## Zn7Se2S4Te (Cm)
r²SCAN results
E_f: -0.9 eV/atom

## Sr2Pd2Au2Si3Ge (C2)
GAM results
E_f: -0.4 eV/atom

## ZnIn2GeO6 (P-3m1)
rVV10 results
E_f: -1.3 eV/atom

## ZrRhPdPt (Pmmm)
PET-OMat-S (machine-learned potential) results
E_f: -0.9 eV/atom

## Cd3Se2Te (Imm2)
MS2 results
remark: doubtful: it includes the strain energy of another functional's geometry
E_f: -0.5 eV/atom

## Sn2Ge3SeTe4 (Imm2)
r²SCAN results
E_f: -0.1 eV/atom

## Mg2SSe (I-42d)
PET-OMat-S (machine-learned potential) results
E_f: -1.3 eV/atom

## TiIrGe (P-6m2)
TPSS results
E_f: -0.7 eV/atom

## MgZr2Au3 (P4/mmm)
r²SCAN-L results
E_f: -0.5 eV/atom

## Y3Au2Ge (P4/mmm)
HSE06 results
remark: doubtful: it includes the strain energy of another functional's geometry
E_f: -0.8 eV/atom

## Ge5SSe3Te (R3m)
PET-OMAD-S (machine-learned potential) results
E_f: -0.2 eV/atom

## RhNiP (F-43m)
HSE06 results
remark: doubtful: it includes the strain energy of another functional's geometry
E_f: -0.8 eV/atom

## YPbO2Cl (I4mm)
SevenNet-l3i5 (machine-learned potential) results
E_f: -2.3 eV/atom

## NbTi3Ge2 (I4mm)
PBEsol results
E_f: -0.6 eV/atom

## Ga4BSb5 (Imm2)
r²SCAN results
E_f: -0.1 eV/atom

## YNbO4 (P2/c)
optB86b-vdW results
remark: doubtful: it includes the strain energy of another functional's geometry
E_f: -3.3 eV/atom

## Mg5HgO6 (P2/m)
PBEsol results
E_f: -2.3 eV/atom

## NiAgAl2 (Fm-3m)
rSCAN results
E_f: -0.3 eV/atom

## Ag4Al (Cmmm)
HSE06 results
E_f: 0.1 eV/atom

## GaSc2AlN4 (Pmmm)
rev-vdW-DF2 results
remark: doubtful: it includes the strain energy of another functional's geometry
E_f: -1.3 eV/atom

## Sr2MgH6 (P-3m1)
PET-OMAD-S (machine-learned potential) results
E_f: -0.5 eV/atom

## Cs4BeAs2 (R-3m)
MACE-MPA-0 (machine-learned potential) results
E_f: -0.4 eV/atom

## RuNiCuGa (F-43m)
rVV10 results
E_f: -0.1 eV/atom

## Cd2Hg2SeTe3 (P3m1)
r²SCAN results
E_f: -0.4 eV/atom

## BeZnSn2As4 (I-4)
BEEF-vdW results
E_f: -0.2 eV/atom

## MgRh2NiC (P4/mmm)
SCAN+rVV10 results
E_f: -0.3 eV/atom

## ScTi2Al4 (I4/mmm)
PBEsol results
E_f: -0.4 eV/atom

## Ca2MnI6 (P-31m)
LDA results
remark: doubtful: it includes the strain energy of another functional's geometry
E_f: -1.5 eV/atom

## Sc2PtGa3 (P3m1)
LDA results
E_f: -0.9 eV/atom

## ordered K0.2Na0.8Cl (R-3m)
PET-MAD-S 1.6 (machine-learned potential) results
E_f: -2.1 eV/atom

## AuCuInGaTe4 (I-4)
vdW-DF-cx results
E_f: -0.1 eV/atom

## W3MoS4O4 (Pm)
r²SCAN results
remark: doubtful: it includes the strain energy of another functional's geometry
E_f: -1.4 eV/atom